{"formula": "single-silanol-terminated (101) surface of α-cristobalite SiO2 with a hydroxyl density of 4.9 nm⁻²", "case": "etch step (*NH)SiF2(CH3) + HF(g) + NH3(g) → *NH2 + NH3(g) + SiF3(CH3)(g) (HF breaking the last Si-N back bond, with NH3 as the proton's relay), A_cell = 1.63 nm²", "xc": "r²SCAN+rVV10", "remark": "not checked against measurements; a proton is already shared or passed in the adsorbed state", "pre-reaction coadsorption energy of the two molecules (negative values indicate binding) [eV]": -1.75}